DFT results

crystal; space group; system; experimental value; theory; remark; result
Pd₅Ti₂Zr; I4/mmm, tetragonal; -; -; DFT (r2SCAN); -; "density 9.258 g/cm³; mean distance to the nearest neighbour 2.711 Å; lattice constant a 4.729 Å; lattice constant c 23.07 Å"
Al₇AsSb₆; I4̄m2, tetragonal; -; -; DFT (r2SCAN); -; "density 4.144 g/cm³; mean distance to the nearest neighbour 2.636 Å; lattice constant a 4.322 Å; lattice constant c 42.67 Å; mean distance from the Al site to its 4 nearest neighbours 2.645 Å"
BaBi₂Co; Cmcm, orthorhombic; -; -; DFT (PBEsol); -; "density 9.258 g/cm³; mean distance to the nearest neighbour 2.827 Å; lattice constant a 4.871 Å; lattice constant b 18.44 Å; lattice constant c 4.906 Å; mean distance from the Co site to its 5 nearest neighbours 2.642 Å"
MnNb₃O₆; P6₃22, hexagonal; -; -; DFT (r2SCAN); -; "density 5.869 g/cm³; mean distance to the nearest neighbour 2.101 Å; lattice constant a 5.075 Å; lattice constant c 10.90 Å; mean distance from the Mn site to its 6 nearest neighbours 2.181 Å"
Ag₆Co; R3̄m, rhombohedral; -; -; DFT (PBEsol); -; "density 10.60 g/cm³; mean distance to the nearest neighbour 2.753 Å; lattice constant a 2.808 Å; lattice constant c 48.57 Å; mean distance from the Ag site to its 12 nearest neighbours 2.829 Å"
Ti; Fd3̄m, cubic; -; Ti (hcp, P63/mmc): density 4.507 g/cm³ (293 K); DFT (r2SCAN); -; "density 4.378 g/cm³; mean distance to the nearest neighbour 2.835 Å; lattice constant a 7.581 Å; mean distance from the Ti site to its first shell of neighbours 2.965 Å"
Ge₄OSTe₂; Fmm2, orthorhombic; -; -; hybrid DFT (HSE06); -; "density 4.497 g/cm³; mean distance to the nearest neighbour 2.325 Å; lattice constant a 8.066 Å; lattice constant b 12.08 Å; lattice constant c 9.003 Å; mean distance from the O site to its 6 nearest neighbours 2.957 Å"
AsClS; P1̄, triclinic; -; -; rVV10; -; "density 3.221 g/cm³; mean distance to the nearest neighbour 2.357 Å; lattice constant a 3.957 Å; lattice constant b 6.119 Å; lattice constant c 6.531 Å; mean distance from the Cl site to its 3 nearest neighbours 2.906 Å"
CH₇Al₃O; P1̄, triclinic; -; -; rVV10; -; "density 1.157 g/cm³; mean distance to the nearest neighbour 1.527 Å; lattice constant a 6.330 Å; lattice constant b 6.811 Å; lattice constant c 8.620 Å; mean distance from the Al site to its first shell of neighbours 1.644 Å"
SnZn5Te6; P3m1; -; -; DFT (r2SCAN); -; "density 5.438 g/cm³; mean distance to the nearest neighbour 2.677 Å; lattice constant a 4.336 Å; lattice constant c 22.72 Å; mean distance from the Sn site to its 4 nearest neighbours 3.103 Å"
Mo₃S₂Se₄Te₂Ti; P3m1, trigonal; -; -; rev-vdW-DF2; -; "density 6.407 g/cm³; mean distance to the nearest neighbour 2.575 Å; lattice constant a 3.302 Å; lattice constant c 26.66 Å; mean distance from the Ti site to its 6 nearest neighbours 2.782 Å"
HgKN₃O₆; R3, rhombohedral; -; -; DFT (PBEsol); -; "density 3.889 g/cm³; mean distance to the nearest neighbour 1.514 Å; lattice constant a 7.701 Å; mean distance from the Hg site to its 9 nearest neighbours 2.558 Å"
PtSSe; Pm, monoclinic; Pm-type order, 46% pairs of dissimilar atoms; -; HSE06+D3; -; "density 8.277 g/cm³; mean distance to the nearest neighbour 2.414 Å; lattice constant a 6.248 Å; lattice constant b 3.605 Å; lattice constant c 11.12 Å; β of the conventional cell 101.2 °"
Br₂CaClRb; Cmcm, orthorhombic; -; -; DFT (PBEsol); -; "density 3.403 g/cm³; mean distance to the nearest neighbour 2.897 Å; lattice constant a 4.253 Å; lattice constant b 14.36 Å; lattice constant c 10.25 Å; mean distance from the Rb site to its 8 nearest neighbours 3.430 Å"
Ca2BiTaO6; Fm-3m; -; -; DFT (r2SCAN); -; "density 6.220 g/cm³; mean distance to the nearest neighbour 2.202 Å; lattice constant a 8.455 Å; shortest distance from Bi to another atom 2.259 Å"
Li8ZrSnO8; Amm2; -; -; hybrid DFT (HSE06); -; "density 3.446 g/cm³; mean distance to the nearest neighbour 1.947 Å; lattice constant a 6.374 Å; lattice constant b 8.154 Å; lattice constant c 7.297 Å; mean distance from the Zr site to its 4 nearest neighbours 1.971 Å"
C₄H₆N₂Se₃; P2₁/c, monoclinic; -; -; HSE06+D3; -; "density 2.543 g/cm³; mean distance to the nearest neighbour 1.300 Å; lattice constant a 9.775 Å; lattice constant b 22.68 Å; lattice constant c 7.743 Å; β of the conventional cell 103.9 °"
Al₃Mo₁₃; Amm2, orthorhombic; -; -; DFT (r2SCAN); -; "density 8.910 g/cm³; mean distance to the nearest neighbour 2.688 Å; lattice constant a 6.320 Å; lattice constant b 8.861 Å; lattice constant c 8.840 Å; mean distance from the Al site to its 14 nearest neighbours 2.912 Å"
Ba₂O₆SnTi; P4/mmm, tetragonal; relaxed from a Pmm2 structure; -; DFT (r2SCAN); -; "density 6.629 g/cm³; mean distance to the nearest neighbour 2.176 Å; lattice constant a 5.744 Å; lattice constant c 4.079 Å; shortest distance from Sn to another atom 2.039 Å"
Co₃Se₆V; R3̄, rhombohedral; -; -; DFT (r2SCAN); -; "density 6.518 g/cm³; mean distance to the nearest neighbour 2.401 Å; lattice constant a 6.161 Å; lattice constant c 16.31 Å; mean distance from the Co site to its 6 nearest neighbours 2.394 Å"
BaFe₂LuO₅; P4/mmm, tetragonal; -; -; DFT (PBEsol); -; "density 7.889 g/cm³; mean distance to the nearest neighbour 2.074 Å; lattice constant a 3.835 Å; lattice constant c 7.212 Å; mean distance from the Lu site to its 8 nearest neighbours 2.364 Å"
Sb3Se2S2; C2/m; -; -; DFT (r2SCAN); -; "density 4.761 g/cm³; mean distance to the nearest neighbour 2.664 Å; lattice constant a 16.51 Å; lattice constant b 3.885 Å; lattice constant c 7.039 Å; β of the conventional cell 114.8 °"
CrSn2; P6222; -; -; DFT (r2SCAN); -; "density 7.140 g/cm³; mean distance to the nearest neighbour 3.079 Å; lattice constant a 5.381 Å; lattice constant c 8.051 Å; mean distance from the Sn site to its 10 nearest neighbours 3.106 Å"
ordered Li₃Pb₂Ta₀.₅Nb₀.₅N₄; C2, monoclinic; -; -; DFT (PBEsol); -; "density 7.220 g/cm³; mean distance to the nearest neighbour 2.068 Å; lattice constant a 10.49 Å; lattice constant b 5.541 Å; lattice constant c 11.17 Å; β of the conventional cell 117.1 °"
LaCuSi; P4/nmm; -; -; DFT (PBEsol); -; "density 6.325 g/cm³; mean distance to the nearest neighbour 2.661 Å; lattice constant a 4.229 Å; lattice constant c 6.766 Å; mean distance from the La site to its 9 nearest neighbours 3.080 Å"
CoGa₅Sc; P4/mmm, tetragonal; -; -; DFT (r2SCAN); -; "density 6.816 g/cm³; mean distance to the nearest neighbour 2.545 Å; lattice constant a 4.099 Å; lattice constant c 6.560 Å; mean distance from the Sc site to its 14 nearest neighbours 2.931 Å"
NbS₄Te₄W₃; Pm, monoclinic; -; -; r2SCAN+D3(BJ); -; "density 7.995 g/cm³; mean distance to the nearest neighbour 2.522 Å; lattice constant a 5.838 Å; lattice constant b 3.356 Å; lattice constant c 13.60 Å; β of the conventional cell 90.31 °"
PbAl2ZrO6; Amm2; -; -; hybrid DFT (HSE06); -; "density 6.638 g/cm³; mean distance to the nearest neighbour 1.905 Å; lattice constant a 3.398 Å; lattice constant b 7.389 Å; lattice constant c 8.936 Å; mean distance from the Zr site to its 8 nearest neighbours 2.258 Å"
Pb₃Rb₂Te₅; C2/m, monoclinic; -; -; DFT (r2SCAN); -; "density 5.755 g/cm³; mean distance to the nearest neighbour 3.141 Å; lattice constant a 17.18 Å; lattice constant b 4.683 Å; lattice constant c 12.14 Å; β of the conventional cell 122.3 °"
Hf₃SSe₃Te₂; P3m1, trigonal; -; -; r2SCAN+D3(BJ); -; "density 7.410 g/cm³; mean distance to the nearest neighbour 2.681 Å; lattice constant a 3.786 Å; lattice constant c 19.13 Å; mean distance from the Hf site to its 6 nearest neighbours 2.713 Å"
PdCr2Te4; C2/m; -; -; DFT (PBEsol); not the ground state; "density 7.569 g/cm³; mean distance to the nearest neighbour 2.684 Å; lattice constant a 13.48 Å; lattice constant b 3.949 Å; lattice constant c 6.746 Å; β of the conventional cell 118.3 °"
CaN₂Zr; P4/mmm, tetragonal; P2/m-type order, 67% pairs of dissimilar atoms; -; DFT (r2SCAN); -; "density 5.105 g/cm³; mean distance to the nearest neighbour 2.313 Å"